Simulation summary

We ran r2SCAN+rVV10 on the reaction BH2* → BH* + H* (decomposition of an adsorbed fragment; the group's H moves to a surface Si atom that is three or more bonds from its site, and its B atom bonds to a surface Si atom that is two bonds from its site) at neighbouring atoms of two dimers in one row (Si-BH2 and Si-H) on (001)-(2×1) surface of Si, clean away from the reaction site (in-plane supercell area 2.36 nm²) (remark: the reference surface isn't in its lowest form; the surface rearranged as it relaxed) and found that its zero-point correction to the activation barrier is -0.10 eV.
We ran r2SCAN+rVV10 on the etch step (*O)2SiF(OH) + H2O(g) → (*O)SiF(OH)2 + *OH (H2O breaking the Si-O back bond) on amorphous SiO2 with an OH coverage of 4.1 nm⁻² (Si site with initial d(Si–F) = 1.59 Å and d(Si–O) = 1.59, 1.61, 1.63 Å, 1.45 nm² supercell) (remark: one patch of a glass that a learned potential made; one site of one small amorphous model; the reference surface relaxed to a lower form; the surface is metastable, as it has a lower form) and found that its ΔZPE of activation from the adsorbed state is -0.07 eV, its ΔZPE‡ (separated reactants → TS) is 0.02 eV, its ZPE correction to the adsorption energy before reaction is 0.09 eV and its reaction ZPE change, ΔZPE_rxn (product minus separated reactants) is 0.06 eV.